When MgCdZn₂O₄ (R3m) (ε_biax = +3% in the (11-20) plane, all other strains zero) is calculated with r²SCAN, the harmonic mean of the directional hole effective masses is 0.704 mₑ, the energy difference ΔE with respect to the unstrained lattice is 20.28 meV/atom and the average in-plane stress (σxx + σyy)/2 (tensile > 0) is 8.049 GPa.